First-principles data

Task: estimate the optPBE-vdW result for K<sub>4</sub>AgCl<sub>5</sub> (R-3m).
Answer: lowest q = 0 optical phonon frequency ν<sub>opt</sub> (minus sign if imaginary) 41.23 cm^-1

Q: What does r²SCAN give for Cu<sub>2</sub>HgGeS<sub>2</sub>Te<sub>2</sub> (Fmm2) (under biaxial strain of +0.8% in the (010) plane)?
A: The lowest q = 0 optical phonon frequency ν<sub>opt</sub> (minus sign if imaginary) is 13.05 cm^-1.

Q: What does SevenNet-l3i5 (machine-learned potential) give for LaBiSc2O6 (R3)?
A: The lowest q = 0 optical phonon frequency ν<sub>opt</sub> (minus sign if imaginary) is 101.8 cm^-1.

Q: What does GGA-PBEsol give for In<sub>5</sub>As<sub>4</sub>Sb (I-4) (+3.6% [001]/[110] shear strain)?
A: The lowest q = 0 optical phonon frequency ν<sub>opt</sub> (minus sign if imaginary) is 52.18 cm^-1.

Task: estimate the GGA-PBEsol result for ScHf<sub>3</sub>Zr<sub>2</sub> (P-62m).
Answer: lowest q = 0 optical phonon frequency ν<sub>opt</sub> (minus sign if imaginary) 94.93 cm^-1, 300 K lattice-scattering resistivity in the basal plane 36.73 uOhm cm, ρ<sub>ph</sub>(300 K) along c 46.37 uOhm cm, electron-phonon mass enhancement parameter λ 0.347 and electronic mean free path at T = 300 K 5.559 nm

Task: estimate the r²SCAN result for SnGe<sub>12</sub>Si<sub>3</sub> (P3m1) (under biaxial strain of +1.5% in the (0001) plane).
Answer: lowest q = 0 optical phonon frequency ν<sub>opt</sub> (minus sign if imaginary) 33.94 cm^-1

Q: What does r²SCAN give for PdPt<sub>2</sub>As<sub>2</sub> (R-3m) (constrained to the PdPt<sub>2</sub>Sb<sub>2</sub> lattice)?
A: The lowest q = 0 optical phonon frequency ν<sub>opt</sub> (minus sign if imaginary) is -62.25 cm^-1.

Q: What does GGA-PBEsol give for RuLaCa$_{2}$O$_{6}$ (No. 2) (remark: not the ground state)?
A: The lowest q = 0 optical phonon frequency ν<sub>opt</sub> (minus sign if imaginary) is 77.10 cm^-1.